* Al3Sc (Pm-3m), Be on Al's site: RPBE on r2SCAN geometries (remark: not checked against measurements) solution energy (against bulk Be and bulk Al) 0.68 eV
* orthorhombic TiSi2 (Cmcm), W_Ti defect: optB86b-vdW on r2SCAN geometries (remark: not checked against measurements) solution energy (against bulk W and bulk Ti) 1.85 eV
* trigonal W2C (P-31m), Pt_C defect, lowest-energy inequivalent site: r2SCAN (remark: not checked against measurements) solution energy (against bulk Pt and diamond) 4.63 eV
* hexagonal Ti5Si3 (P63/mcm), C at a vacancy trap on the Si sublattice, C coordinated by 6 Ti, vacancy formation energy included, C from CH4 releasing H2, removed Si referenced to elemental Si: r2SCAN (remark: not checked against measurements) solution energy (without zero-point energy) 3.13 eV, solution energy (with zero-point energy) 2.56 eV
* hexagonal TaN (P-62m), Br at a vacancy trap on the N sublattice, 5 Ta and 6 N around the Br atom, energy to form the vacancy counted, Br2 gas as the Br source, removed N placed in a pure N reservoir: PBEsol on rescaled r2SCAN geometries (remark: not checked against measurements) solution energy (without zero-point energy) 8.81 eV, solution energy (with zero-point energy from r2SCAN) 8.85 eV
* hexagonal HfB2 (P6/mmm), C_i defect, lowest-energy site, C coordinated by 2 B, relative to C in diamond: r2SCAN (remark: not checked against measurements) solution energy (without zero-point energy) 5.28 eV
* cubic Pd (Fm-3m), I_i defect, energetically most favorable site, I supplied by HI precursor, H2 given off: RPBE on rescaled r2SCAN geometries (remark: not checked against measurements; run without spin, though r2SCAN would give the crystal moments; the small cell strains the interstitial, raising its energy) solution energy (without zero-point energy) 4.17 eV, solution energy (with zero-point energy from r2SCAN) 4.20 eV
* trigonal Nb2N (P-31m), Cl at a vacancy trap on the Nb sublattice, Cl coordination: 5 Nb + 4 N, incl. E_f of the Nb vacancy, μ_Cl from Cl2(g), μ_Nb from elemental Nb: r2SCAN+rVV10 on rescaled r2SCAN geometries (remark: not checked against measurements) solution energy (without zero-point energy) 2.71 eV, solution energy (with zero-point energy from r2SCAN) 2.74 eV
* hexagonal ZrB2 (P6/mmm), Ge_B defect: RPBE on r2SCAN geometries (remark: not checked against measurements; may not be converged with the cell's size) solution energy (against bulk Ge and bulk B) 3.28 eV
* Al atom dissolved interstitially in amorphous La2Hf2O7, charge q = +3, E_F − E_VBM = E_g/2, mean of the per-cell minimum-energy sites: HSE06 on r2SCAN geometries (remark: not checked against measurements; a learned potential made the glass) solution energy (against a free Al atom) -7.36 eV
* a-As2Se3, one CO molecule, most stable site in a single supercell, center 2.88 Å from the nearest unperturbed host atom, shortest guest–host distance d(O–Se) = 3.19 Å: r2SCAN+rVV10 (remark: not checked against measurements; a learned potential made the glass) solution energy (from the free gas, negative if bound) -0.16 eV, zero-point correction to the solution energy 0.03 eV
* cubic Ni3Si (Pm-3m), Pt_i defect: r2SCAN (remark: not checked against measurements; it pushes an atom of Ni off its site) solution energy (against bulk Pt) 3.68 eV